Calculated properties

[r²SCAN+SOC] rhombohedral LaPdGaAl (R3m): density of states within about 0.4 eV of the Fermi level = 0.644 states/eV per atom
[r2SCAN] Fe2CoPt5Ni2 (P2/m), neutral Pt vacancy (next to 6 Fe, 2 Ni and 4 Pt), 40-atom cell: density of states within about 0.4 eV of the Fermi level = 0.707 states/eV per atom, spin polarisation near the Fermi level = -56.17 %, net spin moment of the cell = 49.54 μB, largest spin moment on one atom = 3.422 μB
[HSE06] tetragonal LaVNiP2 (I-4m2), neutral phosphorus monovacancy, calculated in a cell of 25 atoms: density of states within about 0.4 eV of the Fermi level = 0.286 states/eV per atom, spin polarisation near the Fermi level = 35.24 %, net spin moment of the cell = 11.74 μB, largest spin moment on one atom = 2.242 μB
[HSE06] hexagonal Pd2Ag7 (P-62m): density of states within about 0.4 eV of the Fermi level = 0.230 states/eV per atom
[r2SCAN] ZrVSe4 (P21), neutral Zr-on-V antisite, 24-atom cell: density of states within about 0.4 eV of the Fermi level = 0.283 states/eV per atom, spin polarisation near the Fermi level = 55.12 %, net spin moment of the cell = 3.258 μB, largest spin moment on one atom = 1.523 μB
[HISS] cubic Ti6PtSn (Pm-3): density of states within about 0.4 eV of the Fermi level = 0.461 states/eV per atom
[r²SCAN+D3(BJ)-ATM] hexagonal Y6GaBi2 (P-62m), neutral gallium self-interstitial, calculated in a cell of 27 atoms: density of states within about 0.4 eV of the Fermi level = 0.973 states/eV per atom
[r2SCAN] monoclinic Ca2Cr3O8 (C2/m), neutral chromium on the calcium site, calculated in a cell of 26 atoms: density of states within about 0.4 eV of the Fermi level = 0.359 states/eV per atom, spin polarisation near the Fermi level = 100 %, net spin moment of the cell = 16 μB, largest spin moment on one atom = 2.450 μB